Si(100)-(2×1), with one F on each dimer atom, etch step (*Si)SiF3 + Cl(g) → *Si• + SiClF3(g) (Cl• breaking the last Si-Si back bond; once the site has reacted with 2 F2), 1.18 nm² cell / rev-vdW-DF2//r2SCAN+rVV10 (remark: r2SCAN+rVV10 missed its lab check on barriers; a barrierless path may exist; semilocal DFT tends to lower or remove radicals' barriers) / activation energy from the adsorbed state: 0.05 eV
(0001)-oriented α-quartz (SiO2) with 9.7 × 10¹⁴ geminal surface hydroxyls per cm², etch step (*O)SiF3 + PF3(g) → *OPF2 + SiF4(g) (PF3 breaking the last Si-O back bond; once the site has reacted with 1 HF), cell area 1.44 nm² / rev-vdW-DF2//r2SCAN+rVV10 (remark: r2SCAN+rVV10 missed its lab check on barriers) / activation energy from the adsorbed state: 2.33 eV / barrier height relative to the separated reactants: 2.17 eV / ΔE‡_rev (adsorbed products → TS): 2.07 eV / largest forward energy span between any two states of the reaction profile, including desorption: 2.33 eV
β-Si3N4(0001) with surface group densities of 6.0 nm⁻² for NH2 and 6.0 nm⁻² for NH, etch step (*N)2(*NH)Si(OCH3) + HF(g) + H2O(g) → (*N)2(*NH)SiF + CH3OH(g) + H2O(g) (HF replacing OCH3, with H2O as the proton's relay), cell area 1.50 nm² / HSE06-D3(BJ)//r2SCAN+rVV10 (remark: r2SCAN+rVV10 missed its lab check on barriers; a lower path may exist; a proton is already shared or passed in the adsorbed state) / activation energy from the adsorbed state: 1.92 eV
H-terminated diamond(111), reaction NH2(g) + H* → NH3(g) (abstraction by a radical) at a surface C atom, 0.88 nm² supercell / HSE06-D3(BJ)//r2SCAN+rVV10 with a ωB97M-V cluster correction (remark: r2SCAN+rVV10 missed its lab check on barriers) / activation energy from the adsorbed state: 0.33 eV / transition state energy with respect to the isolated reactants: 0.21 eV / ΔE‡_rev (adsorbed products): 0.75 eV / maximum uphill energy along the full pathway through desorption, from any state to any later one: 0.33 eV
bare GaN(10-10), etch step NF3(g) → 3 F (each on 1 Ga) + N (on 1 N), which frees N2, with the surface's Ga-N formed, and Ga-N and Ga-N parted (NF3 breaking its N-F bond), 0.99 nm² cell / RPBE//r2SCAN+rVV10 (remark: not checked against measurements) / activation energy from the adsorbed state: 0.12 eV / barrier height relative to the separated reactants: 0.29 eV / reverse barrier: 7.67 eV / overall activation barrier ΔE‡ (largest uphill difference between any state and a subsequent one): 0.29 eV
Ge(110) with a monolayer of H (one on each outermost Ge atom), etch step (*Ge)(*GeH)2GeH + I(g) → (*Ge)(*GeH)2Ge• + HI(g) (I• taking H), cell area 1.36 nm² / RPBE//r2SCAN+rVV10 (remark: r2SCAN+rVV10 missed its lab check on barriers; a barrierless path may exist; a lower path may exist; no saddle was found; semilocal DFT tends to lower or remove radicals' barriers) / activation energy from the adsorbed state: 0.05 eV